Simulation summary

With DFT (PBE), we obtain for the (111) surface of Rh (space group Fm-3m) (6.6 Å film) a surface energy σ of 2.03 J/m².
With RPBE, we obtain for the (11-20) face of AuAgAl (space group R3m, rhombohedral) (4.4 Å thick film) (remark: doubtful: it includes the strain energy of another functional's geometry) a surface energy σ of 0.74 J/m².
Calculations on the (100) face of TaMo (space group Cmmm, orthorhombic) (8.0 Å thick film) with r2SCAN meta-GGA (remark: doubtful: it includes the strain energy of another functional's geometry) yield a surface energy σ of 3.39 J/m².
Calculations on the (110) surface of PdFe3 (space group Fm-3m) (4.1 Å film) with MEAM (force field) yield a surface energy σ of 1.69 J/m².
Calculations on the (001) face of Ba2MnO3 (space group C2/c, monoclinic) (6.3 Å thick film) with rigid-ion Morse (force field) (remark: not the ground state) yield a surface energy σ of 0.89 J/m².
With PBEsol+D3(BJ), we obtain for the (100) face of ordered Ga0.6Al0.4P0.4As0.6 (space group Imm2, orthorhombic) (4.0 Å thick film) (remark: doubtful: it includes the strain energy of another functional's geometry) a surface energy σ of 0.88 J/m².
With MACE-MPA-0 (machine-learned potential), we obtain for the (001) face of eta-AuSn4 (space group Ccce, orthorhombic) (13.0 Å thick film) a surface energy σ of 0.39 J/m².
Calculations on the (100) face of Cu3BrI2 (space group Imm2, orthorhombic) (8.5 Å thick film) with PW91 (remark: doubtful: it includes the strain energy of another functional's geometry) yield a surface energy σ of 0.12 J/m².
Calculations on the (10-10) face of Nb2GaC (space group P63/mmc, hexagonal) (13.4 Å thick film) with MACE-MPA-0 (machine-learned potential) yield a surface energy σ of 2.33 J/m².
Calculations on the (11-20) face of ordered Ga0.5Al0.5Sb0.25As0.75 (space group R3m, rhombohedral) (10.4 Å thick film) with DFT-LDA (remark: doubtful: it includes the strain energy of another functional's geometry) yield a surface energy σ of 0.76 J/m².
Calculations on the (111) surface of Mo3Ni (space group Pm-3m) (6.6 Å film) with EAM (force field) yield a surface energy σ of 1.73 J/m².
Calculations on the (110) surface of Ni (space group Fm-3m) (6.2 Å film) with DFT (PBEsol) (remark: doubtful: it includes the strain energy of another functional's geometry) yield a surface energy σ of 3.11 J/m². In the lab, Ni (Fm-3m) shows a mean surface energy of 2.28 J/m² (crystal-vapor).
Calculations on the (010) face of ordered GaP0.4As0.6 (space group Cm, monoclinic) (3.9 Å thick film) with MACE-MPA-0 (machine-learned potential) yield a surface energy σ of 0.57 J/m².
Calculations on the (010) face of ordered Ge0.5Si0.5O2 (space group Cmmm, orthorhombic) (9.2 Å thick film) with DFT (PBEsol) yield a surface energy σ of 1.24 J/m².
With DFT (PBEsol), we obtain for the (001) face of MoCo2B4 (space group Immm, orthorhombic) (18.5 Å thick film) a surface energy σ of 2.64 J/m².
Calculations on the (001) surface of alpha-Sr2CrO4 (space group I4/mmm) (12.5 Å film) with SevenNet-l3i5 (machine-learned potential) yield a surface energy σ of 0.54 J/m².